crystal  symmetry  case  method  remark  result
Ni2ZrAl  Fm-3m  -  r2SCAN  -  r2SCAN resistivity of a square wire of width 8 nm at room temperature 63.7 μΩ·cm
CdSe₂  No. 58  -  r²SCAN+rVV10  -  net spin moment 0.00 μ_B/atom
CdIn2GeN4  I-4  -  r2SCAN  -  cell volume per atom 14.3 Å^3/atom
CuLiO₂  No. 12  -  Meep, on r²SCAN+U with the gap of HSE06  -  extinction ratio of the wire grid at 365 nm 7.9 dB; wire-grid transmission for the passed polarisation at 365 nm 84 %
CaAg6  I4/mmm  -  r2SCAN  -  intrinsic resistivity at 300 K 6.4 μΩ·cm
Cd₂Pb₃O₈  No. 186  -  HSE06  -  theoretical E_g (direct) 1.23 eV
Al2TeO6  P-31m  temperature: 300  Boltzmann equation in PET-MAD, on a structure that the potential relaxed and DFT didn't  -  coherence (tunnelling) conductivity normalised to total κ_L at room temperature (BTE, MLIP force constants) 0.72 %; four-phonon scattering rate normalized to the total rate for heat-carrying phonons at room temperature (BTE with MLP force constants) 1.7 %; MFP below which phonons contribute 50% of κ_lat at room temperature (ML potential, BTE) 68.9 nm; MLIP lattice thermal conductivity in the a direction at room temperature from the phonon BTE 36.22 W/mK; MLIP-BTE κ_l ∥ b at room temperature 36.22 W/mK; κ_L,c(300 K) from MLIP + phonon BTE 45.21 W/mK
TcCa₂C₂  No. 62  -  PBEsol  -  bulk modulus B_0 64 GPa
MgLi₂Se₂  No. 156  -  r²SCAN+rVV10  -  shear elastic modulus 8 GPa; Young's modulus (Y) 23 GPa
Nb9AuIn  R3m  -  PBEsol  -  bulk modulus B_0 177 GPa
Be₃Ru  No. 14  (001) surface plane  r2SCAN  -  surface energy per unit area 2.96 J m⁻²
CdTe₃  No. 9  -  r²SCAN+rVV10  -  ΔE_f -0.17 eV per atom
Ti₃Bi₂La₂O₁₂  No. 41  (131) surface plane  r2SCAN  -  surface energy per unit area 1.09 J m⁻²
ScMo₂C₂H  No. 71  -  PBEsol  -  theoretical VBM–CBM gap 0.00 eV
Al₁₅Si₄  No. 220  -  r2SCAN  -  Fermi velocity (RMS average) 7.50 10⁵ m/s; ω_p (E ∥ a) 6.00 eV; plasma energy along the b direction 6.00 eV; c-axis plasma energy ħω_p 6.00 eV
CuCdAuSiTe4  I-4  temperature: 300  PBEsol  without scattering by electrons  lattice thermal conductivity along the most conductive direction at room temperature from the Boltzmann transport equation with PBEsol 1.24 W/mK; directionally averaged isotopically pure lattice thermal conductivity κ_lat at room temperature from the Boltzmann transport equation with the PBEsol functional 1.24 W/mK; PBEsol lattice thermal conductivity κ_a at room temperature from the Peierls–Boltzmann equation 1.22 W/mK; lattice thermal conductivity along the b axis at room temperature from the Boltzmann transport equation with PBEsol 1.22 W/mK; c-axis lattice thermal conductivity at room temperature (BTE, PBEsol) 1.24 W/mK
ordered MnFe₂Ge₀.₂₅Si₀.₇₅  No. 166  -  r2SCAN  -  bulk modulus B_0 209 GPa
Re₅WTi₂  No. 166  (112̄0) surface plane  r2SCAN  -  surface energy per unit area 3.23 J m⁻²
AcLaO₂Te  No. 59  (032) surface plane  r²SCAN+rVV10  -  surface energy per unit area 0.82 J m⁻²
MoNbSi₂N₅  No. 156  -  r2SCAN  -  cell volume per atom 10.6 Å^3/atom
Li₂Na₃Ge₃  No. 193  -  r²SCAN, for the best-conducting or the mean polarisation  above a zero of ε1 at 0.84 eV that is too damped to count  lowest plasmon energy (best-conducting or mean polarization) 11.48 eV
GaMgON  No. 29  -  r2SCAN  -  net spin moment 0.00 μ_B/atom
SnBi₂SrS₅  No. 156  -  r2SCAN  -  net spin moment 0.00 μ_B/atom
D03 Fe₃Si  -  double counting: fixed, bands: r2scan, kelvin: 600, wavelength: 5000  r²SCAN+DMFT at 600 K with a fixed double counting, paramagnetic, from the conductivity under 0.5 eV  -  DMFT plasma frequency from the optical conductivity below 0.5 eV 3.55 eV
Hf8C3N2  C2/m  (221) surface  r2SCAN  -  surface energy per unit area 1.95 J m⁻²
SiB2S3  Im-3  -  HSE06  -  theoretical VBM–CBM gap 0.46 eV
Ta₃Al₂CoSr₆O₁₈  No. 71  -  r²SCAN+rVV10  -  cell volume per atom 11.7 Å^3/atom
half-Heusler TiPtGe  F-43m  (100) surface  r2SCAN  -  surface energy per unit area 2.17 J m⁻²
Al₅Pt₃Y₂  No. 36  -  r2SCAN  -  shear elastic modulus 49 GPa; Young's modulus (Y) 130 GPa
AlSc₃O₆  No. 148  -  an optimally tuned hybrid (PBE-based)  -  theoretical E_g^dir − E_g (optimally tuned hybrid) 0.04 eV; tuned short-range Hartree–Fock exchange fraction 28.4 %; second central moment of the Wannier function used in the tuning procedure 1.03 Å²
BiPd  No. 63  -  r²SCAN+rVV10  -  ΔE_f -0.27 eV per atom
InRhMg  No. 131  (201) surface plane  r2SCAN  -  surface energy per unit area 1.33 J m⁻²